Calculated properties

According to MS2, NaBiZr2O6 (Imm2) (remark: doubtful: it includes the strain energy of another functional's geometry) has a formation energy of -2.74 eV per atom. According to HSE06, Ti2InGa (P4/mmm) (remark: doubtful: it includes the strain energy of another functional's geometry) has a formation energy of -0.38 eV per atom. According to r²SCAN, TaNb3C2N2 (P-6m2) has a formation energy of -0.97 eV per atom. According to r²SCAN, BaSrGe4Sb4 (P2/m) (remark: doubtful: it includes the strain energy of another functional's geometry) has a formation energy of -0.32 eV per atom. At the HSE06 level, Be3ZnS3Se (P3m1) shows a formation energy of -1.03 eV per atom. According to PBEsol, MgScIrSi (F-43m) has a formation energy of -0.62 eV per atom. At the MACE-MPA-0 (machine-learned potential) level, Hf3Ni2IrCu3Al3 (Imm2) shows a formation energy of -0.55 eV per atom. At the HSE06 level, La6Zn4AlSn (I4/mmm) (remark: doubtful: it includes the strain energy of another functional's geometry) shows a formation energy of -0.44 eV per atom. According to HSE06, Sn2SSe3 (P-3m1) (remark: doubtful: it includes the strain energy of another functional's geometry) has a formation energy of -0.39 eV per atom. At the PET-OMAD-S (machine-learned potential) level, RbTlS (R3m) shows a formation energy of -0.70 eV per atom. At the LDA level, ZrAuZn (P63/mmc) shows a formation energy of -0.56 eV per atom. At the r²SCAN level, Li3InMn4Sn4 (I4mm) shows a formation energy of -0.12 eV per atom.